Within HISS, V_O with added H near the a-SiO₂/a-InGaZnO₄ interface (model 2) (0.5 Å into the a-InGaZnO₄ from interface 1) (remark: one site in one model; includes a wider rearrangement of the stack; not checked against measurements) is found to have a binding energy (positive if bound) relative to a free H atom (charge +1 before and after) of 3.38 eV and a binding energy (positive if bound) relative to a free H atom (Fermi level at the CBM of amorphous InGaZnO4) of 2.93 eV.